Formula & Symmetry & Functional & Result \\
\hline
GaO4Sb & Cmmm, #65 & r2SCAN meta-GGA & elastic constant (C44) 120 GPa; elastic constant (C55) 103 GPa; elastic constant (C66) 52.1 GPa \\
H2MnO12P4 & P2_1/c, #14 & r²SCAN+U shifted to the HSE06 gap & refractive index at long wavelengths 1.58; electronic permittivity 2.49; refractive index at 589 nm 1.59; birefringence at long wavelengths 0.047; birefringence at 589 nm 0.048; Abbe number 78 \\
AgAu4Mg5 & P4/mmm, #123 & r2SCAN meta-GGA & plasma frequency 8.13 eV; rms Fermi velocity 13.0 ×10⁵ m/s; resistivity times mean free path 9.99 ×10⁻¹⁶ Ω m²; lowest plasma frequency 8.04 eV; highest plasma frequency 8.17 eV; resistivity times mean free path along best axis 9.68 ×10⁻¹⁶ Ω m² \\
Mn2Pd8Te & Immm, #71 & r2SCAN meta-GGA & mean Bader basin volume (Mn) 11.4 Å³; mean Bader basin volume (Pd) 17.3 Å³; mean Bader basin volume (Te) 17.6 Å³ \\